Calculated properties

Au$_7$Ga$_5$ intermetallic in P$\bar{1}$, triclinic by DFT-r2SCAN -> resistivity–mean free path product along the worst axis 17.0 ×10⁻¹⁶ Ω m²
Ti$_2$N$_2$S in P6$_3$/mmc, hexagonal by DFT-r2SCAN -> resistivity–mean free path product along the worst axis 546 ×10⁻¹⁶ Ω m²
Y$_2$MnAl$_3$ intermetallic in R$\bar{3}$m, rhombohedral by DFT-r2SCAN -> resistivity–mean free path product along the worst axis 19.9 ×10⁻¹⁶ Ω m², spin polarization P of the electric current 57 %
La$_2$CuAg$_3$Sn$_4$ intermetallic in P$\bar{4}$m2, tetragonal by DFT-r2SCAN -> resistivity–mean free path product along the worst axis 31.8 ×10⁻¹⁶ Ω m²
CaIrSn in P4/nmm by r²SCAN+rVV10 -> resistivity–mean free path product along the worst axis 27.9 ×10⁻¹⁶ Ω m²
Ni$_3$In intermetallic in Pmmn, orthorhombic by DFT-r2SCAN -> resistivity–mean free path product along the worst axis 16.4 ×10⁻¹⁶ Ω m²
ScMg$_2$Ag intermetallic in Cmcm, orthorhombic by DFT-r2SCAN -> resistivity–mean free path product along the worst axis 16.4 ×10⁻¹⁶ Ω m²
barium platinum antimonide Ba$_3$Pt$_4$Sb$_4$ in Immm, orthorhombic by r²SCAN+rVV10 -> resistivity–mean free path product along the worst axis 79.1 ×10⁻¹⁶ Ω m²
Ag$_8$Zn$_2$Ga intermetallic in C2/m, monoclinic by DFT-r2SCAN -> resistivity–mean free path product along the worst axis 12.3 ×10⁻¹⁶ Ω m²
Ca$_4$AuIn intermetallic in C2/c, monoclinic by DFT-r2SCAN -> resistivity–mean free path product along the worst axis 30.5 ×10⁻¹⁶ Ω m²
lanthanum platinum phosphide La$_2$Pt$_6$P$_3$ in I4$_1$/amd, tetragonal by DFT-r2SCAN -> resistivity–mean free path product along the worst axis 146 ×10⁻¹⁶ Ω m²
CaPd4In2Ga in R-3m by DFT-r2SCAN -> resistivity–mean free path product along the worst axis 20.3 ×10⁻¹⁶ Ω m²
YNi$_3$Ga$_2$ intermetallic in Cmmm, orthorhombic by DFT-r2SCAN -> resistivity–mean free path product along the worst axis 9.90 ×10⁻¹⁶ Ω m²
Sc6C2Bi3 in I4/mmm by DFT-r2SCAN -> resistivity–mean free path product along the worst axis 176 ×10⁻¹⁶ Ω m²
zirconium germanide Zr$_2$Ge in I4/mmm, tetragonal by DFT-r2SCAN -> resistivity–mean free path product along the worst axis 21.2 ×10⁻¹⁶ Ω m²
ScZr$_2$Zn$_6$ intermetallic in P6/mmm, hexagonal by DFT-r2SCAN -> resistivity–mean free path product along the worst axis 18.2 ×10⁻¹⁶ Ω m²
BaAgIn2Sn in Imm2 by DFT-r2SCAN -> resistivity–mean free path product along the worst axis 39.3 ×10⁻¹⁶ Ω m²
YIr$_2$ intermetallic in P6$_3$/mmc, hexagonal by DFT-r2SCAN -> resistivity–mean free path product along the worst axis 72.5 ×10⁻¹⁶ Ω m²
NiRh$_2$Cu$_6$ intermetallic in P$\bar{1}$, triclinic by DFT-r2SCAN -> resistivity–mean free path product along the worst axis 22.6 ×10⁻¹⁶ Ω m²
cesium lanthanum uranium oxide Cs$_2$LaU$_3$O$_{12}$ in R$\bar{3}$m, rhombohedral by DFT-r2SCAN -> resistivity–mean free path product along the worst axis 98.3 ×10⁻¹⁶ Ω m², spin polarization P of the electric current -87 %
Sc5AuAl4 in P4/mmm by DFT-r2SCAN -> resistivity–mean free path product along the worst axis 72.3 ×10⁻¹⁶ Ω m²
Ba2CuGa3Sn4 in P-4m2 by DFT-r2SCAN -> resistivity–mean free path product along the worst axis 129 ×10⁻¹⁶ Ω m²
NdScSi in I4/mmm by DFT-r2SCAN -> resistivity–mean free path product along the worst axis 65.1 ×10⁻¹⁶ Ω m², spin polarization P of the electric current 59 %
Li$_6$Ag$_5$Zn intermetallic in C2/m, monoclinic by DFT-r2SCAN -> resistivity–mean free path product along the worst axis 11.8 ×10⁻¹⁶ Ω m²
Sc2Pt6B in R-3m by DFT-r2SCAN -> resistivity–mean free path product along the worst axis 31.7 ×10⁻¹⁶ Ω m²
ZnGa4Al in C2/c by DFT-r2SCAN -> resistivity–mean free path product along the worst axis 11.8 ×10⁻¹⁶ Ω m²
CaAg$_4$In$_6$ intermetallic in I$\bar{4}$2m, tetragonal by DFT-r2SCAN -> resistivity–mean free path product along the worst axis 21.8 ×10⁻¹⁶ Ω m²
Y$_5$Ir$_4$In intermetallic in P4/mmm, tetragonal by DFT-r2SCAN -> resistivity–mean free path product along the worst axis 21.1 ×10⁻¹⁶ Ω m²
Nb2VRu5 in Pbam by DFT-r2SCAN -> resistivity–mean free path product along the worst axis 30.0 ×10⁻¹⁶ Ω m²
CaCoBN in P4/nmm, tetragonal by DFT-r2SCAN -> resistivity–mean free path product along the worst axis 924 ×10⁻¹⁶ Ω m²
Cu$_2$(SeH)Se in C2/m, monoclinic by r²SCAN+rVV10 -> resistivity–mean free path product along the worst axis 35.3 ×10⁻¹⁶ Ω m²
Sc$_6$Si$_2$Se$_3$S in C2/m, monoclinic by DFT-r2SCAN -> resistivity–mean free path product along the worst axis 26.4 ×10⁻¹⁶ Ω m²